Computed values

HSE06 ΔSCF run on ZrO2/SiO2 on Si(001), O atom (bonded to 3 Zr at 2.04 to 2.18 Å; 1.3 Å into the amorphous ZrO2 from the SiO2/ZrO2 interface nearest the channel's lower face) in a stack (remark: atoms' shifts narrowly missed their lab check; one small model of the interface; includes this model's interface dipole) finished: ΔEB(O 1s) relative to the average inside the amorphous SiO2 on the upper channel face = -1.48 eV
a collision-limit estimate on r²SCAN-D4//PBE0-D3(BJ) run on the gas-phase reaction GaCl2(OSiH3) → GaCl2 + OSiH3 (remark: not checked against measurements) finished: log10(k∞,max/s⁻¹) at 200 °C = -26.1, log10(k∞,max/s⁻¹) at 300 °C = -18.3, log10(k∞,max/s⁻¹) at 400 °C = -12.8
harmonic transition-state theory on r²SCAN+rVV10//rev-vdW-DF2 run on the reaction HCOOH* → HCO* + OH* on Mo(110) precovered with 10.7 O per nm², 1.12 nm² cell (remark: the same calculation in rev-vdW-DF2 missed its lab check on clean surfaces' barriers; the layer rearranges into a lower form than its reference; the layer has a lower arrangement that the search missed; the barrier may be far too high, as the path may not begin at the reactant's lowest pose; counts from the reactant's rearranged layer; the top may be too high, as its layer is in a higher form than the reactant's) finished: log₁₀ of the forward rate constant kf (s⁻¹) at 200 °C = 3.7, log₁₀ of the forward rate constant kf (s⁻¹) at 300 °C = 5.3, log₁₀ of the forward rate constant kf (s⁻¹) at 400 °C = 6.3
DFT-PBEsol run on NbSi2 (P6222, #180), Si lattice sites left vacant at random, c = 12.2/100 per lattice site, or 18% relative to Si sites only (remark: many defects may have changed form on relaxing; not fully relaxed) finished: smallest nearest-neighbour separation between niobium atoms = 2.74 angstrom, d_min(Nb–Si) = 2.42 angstrom, smallest nearest-neighbour separation between silicon atoms = 2.38 angstrom
CCSD(T)//ωB97X-D3(BJ) run on gas-phase electron-impact dissociative ionization SnOCl2 + e⁻ → Cl⁺ + SnOCl + 2e⁻ (remark: not checked against measurements) finished: thermodynamic energy threshold E_thr at 0 K = 15.84 eV
HSE06 at r²SCAN's lattice run on beta-Si3N4, carbon-carbon pair (C_Si–C_N), defect charge 0, Cs point symmetry finished: ⟨d(C–N)⟩ over 3 N neighbours of the defect C closest to N = 1.538 angstrom, bond length r(C–C) in the defect center = 1.553 angstrom
transition-state theory on PBEsol with r²SCAN+rVV10's prefactor run on a single Cu adatom at a B step (with a triangular microfacet) of Au(111) (remark: the same calculation in r2SCAN+rVV10 missed its lab check on barriers) finished: hopping rate per path for step descent at 25 °C = 180000 s⁻¹, hopping rate per path for step descent at 100 °C = 5.1e+06 s⁻¹, hopping rate per path for step descent at 250 °C = 2.2e+08 s⁻¹, hopping rate per path for step descent at 400 °C = 1.8e+09 s⁻¹
CCSD(T)//ωB97X-D3(BJ) run on gas-phase dissociative ionization e⁻ + AlMe2(nPr) → AlMe2⁺ + nPr + 2 e⁻ (remark: not checked against measurements) finished: thermodynamic energy threshold E_thr at 0 K = 9.52 eV
DFT (r2SCAN) run on amorphous oxide with a metal composition of In:Ga:Zn = 2:1:2, O atom (neighbours Ga at 1.80 Å (which has 4 O), Ga at 1.89 Å (3 O), Zn at 1.95 Å (5 O); 3.0 Å from the defect) at an O vacancy holding one H (charge -1; as H on metal; the missing O was bonded to 1 In, 1 Ga and 2 Zn; nearest metals Ga at 1.5 Å, In at 1.9 Å, Zn at 2.2 Å, In at 3.0 Å and In at 3.6 Å) (remark: not checked against measurements; a learned potential made the glass; metals trap two of the electrons, and in HSE06 such forms are almost never as stable as charge +1; without the cell's charged background, about 0.2 eV higher per unit of positive charge; with the core hole its sign may differ) finished: O 1s binding energy shift without final-state effects, relative to the O average in the defect-free film = -0.27 eV, O 1s BE shift (initial state only, same atom, defective minus pristine) = -0.34 eV
hybrid DFT (HSE06) run on zinc-blende Si0.5Ge0.5 (F-43m, #216), vacancy-phosphorus pair (V_Si–P_Ge), an ordered alloy, charge -2, spin 1/2, about Cs symmetry, nucleus: Ge with 4 Si at 2.41 to 2.44 Å, 4.19 Å from the atom with the most spin, mean of 2 alike (remark: rough, as it's sensitive to the k-mesh; the isotropic part lacks core polarization) finished: principal HFCC A(⁷³Ge), smallest in magnitude = -9.89 MHz, ⁷³Ge A-tensor principal component (second largest in magnitude) = -10.2 MHz, ⁷³Ge principal hyperfine coupling constant (largest in magnitude) = -15.3 MHz
optB86b-vdW on r²SCAN geometries run on TiRu (Pm-3m, #221), aluminum diffusion by exchange with a vacancy, substitutional on the Ti site, paired with V_Ti (remark: not checked against measurements; an upper bound; activation energies built on it missed their lab check) finished: Em (3D) = 2.64 eV, peak energy of the highest impurity–vacancy exchange step, measured from the most strongly bound impurity–vacancy pair = 2.20 eV
PBE0-D3(BJ) run on gas-phase reaction MoO2(acac)2 + H2 → MoO2H(acac) + Hacac, acac: acetylacetonato (remark: not checked against measurements) finished: one-step barrier height in enthalpy at 298 K with respect to the free reactants = 136.2 kJ mol⁻¹, S(TS) − ΣS(separated reactants) at 298 K and 1 bar, one step = -103 J/(mol K)
RPBE run on NiSi2 (Fm-3m, #225), off-center O on the Ni site (remark: not checked against measurements; the real crystal may never be dilute in its defects) finished: E_f − E_f,min for O sites, Ni-rich limit bounded by zero native defect formation energy = 0.39 eV, E_f − E_f,min for O sites, Si-rich limit bounded by zero native defect formation energy = 0.00 eV, relative formation energy of O (most stable site = 0) at chemical potentials midway between the two limits = 0.00 eV
PBE0-D3(BJ) on r²SCAN+rVV10 geometries run on hydrogenated a-SiCN containing 39 atom % H (Si36N22C28H54 supercell), reaction Si-N + H2S → Si-SH + H-N of one molecule with one Si-N bond, mean value for 3 representative bonds (remark: the same calculation in r2SCAN+rVV10 missed its lab check on reaction energies; the glass is a bond-switching model; many such bonds gave no path; at some sites the attacked bond doesn't fully break; at some sites it includes a lasting rearrangement of the glass) finished: ΔE_rxn (vs. free molecule + empty glass, negative = favourable) = 0.29 eV
CCSD(T)//ωB97X-D3(BJ) run on gas-phase dissociative electron attachment e⁻ + Ru(CO)(NH3) → Ru(NH3)⁻ (as loosely held pieces) + CO (remark: not checked against measurements) finished: thermodynamic energy threshold E_thr at 0 K = 1.96 eV
HSE06 on r²SCAN+rVV10 geometries run on a free-standing (101) film of 8 cation layers cut from polar orthorhombic (Pca21) Hf0.5Zr0.5O2, polar axis c, Hf and Zr in alternate planes, at +3% biaxial strain, with 1 × (OH⁻ added on the positive face and H⁺ added on the negative face) per 39 Å² cell (remark: not checked against measurements) finished: excess energy of the equally strained parent bulk over the zero-strain bulk monoclinic polymorph (P21/c) = 127.5 meV per cation
r²SCAN+rVV10 run on clean Si-Co-Si trilayer-terminated CoSi2(111), C atom (in C2H5; bonded to 2 H and C, and to Si of the surface) of reacted GaEt3 (split into C4H10Ga (on Co and Si) and C2H5 (on Si)), coverage 0.91 × 10¹⁴ cm⁻² (remark: other products may be lower) finished: C-H bond distance = 1.10 angstrom, internuclear distance of the carbon-carbon bond = 1.52 angstrom, C–Si bond length to the surface = 1.91 angstrom, height relative to the topmost heavy atom of the surface before adsorption = 1.9 angstrom
transition-state theory on HSE06-D3(BJ)//r²SCAN+rVV10 run on SiOCH, modeled as methylated amorphous SiO2 with 2.8 Si-CH3 and 1.4 OH per nm², reaction C5H9O2* + H2 → tBuCOOH + H* at a full inhibitor layer of pivalic acid (bound by tBuCOOH + OH* → C5H9O2* + H2O; 0.7 per nm²), at a gas pressure of 10 Pa, in a 1.45 nm² simulation cell (remark: r2SCAN+rVV10 missed its lab check on layers' densities and losses; one patch of a glass that a learned potential made; the slab may have a lower form) finished: base-10 logarithm of the per-site net rate in s⁻¹ at 150 °C, assuming no competing reactions = -18.3, base-10 logarithm of the per-site net rate in s⁻¹ at 250 °C, assuming no competing reactions = -14.4, base-10 logarithm of the per-site net rate in s⁻¹ at 350 °C, assuming no competing reactions = -11.8, base-10 logarithm of the per-site net rate in s⁻¹ at 450 °C, assuming no competing reactions = -9.8
r²SCAN+rVV10//rev-vdW-DF2 run on SiN* → N* + Si* on Si-terminated PtSi(011) (b < a < c setting) (remark: the same calculation in rev-vdW-DF2 missed its lab check; the surface itself rearranges) finished: forward activation barrier from the adsorbed reactant = 1.51 eV
rev-vdW-DF2 run on Mo at the CSL interface of Ru(0001) with two graphene layers, one solute in every 0.82 nm², 13:16 surface cells coincident, 13.9° twist, graphene lattice strained by -1% and -1% (remark: not checked against measurements; an idealized interface, with no sites tried inside the graphene) finished: ΔE_seg for the most stable segregation site, bulk Ru substitutional reference (negative = attractive) = -0.34 eV
RPBE//rev-vdW-DF2 run on the reaction Rh(acac)3* + H* → Rh(acac)2* + Hacac* on Al/Rh-terminated RhAl(110), Hacac: acetylacetone (enol), acac: acetylacetonate (remark: this method puts whole depositions too far uphill) finished: ΔE of reaction with adsorbates at infinite separation = -0.21 eV
ωB97M-V//r²SCAN+rVV10 run on OH on the fully Si–H terminated Si(111) surface, molecularly adsorbed at 0.87 per nm² (remark: not checked against measurements; a bond of the surface opens) finished: adsorption energy, defined as E(adsorbate/surface) − E(surface) − E(free adsorbate) = -2.03 eV
RPBE//rev-vdW-DF2 run on CHCHC(a) → CHC(a) + CH(a) at the Si-terminated MoSi2(112) surface, tetragonal polymorph (remark: a much lower path may exist) finished: forward activation barrier from the adsorbed reactant = 2.62 eV
B2GP-PLYP-D3(BJ)//ωB97X-D3(BJ) run on gaseous BN⁺, quartet, cation of: boron mononitride (remark: the doublet is spin-contaminated, so the true gap may differ much) finished: electronic spin-state splitting E_doublet − E_quartet = 0.32 eV